Computed values

| compound | symmetry | theory | formation energy [eV per atom] |
|---|---|---|---|
| Ga2CoHf | No. 107 | r2SCAN | -0.48 |